the Zr3FeAl3Si2(10-10) surface [P-62m, No. 189] (film 5.7 angstroms in thickness) was studied in PET-OMat-S (machine-learned potential), where its surface energy equals 1.56 J/m².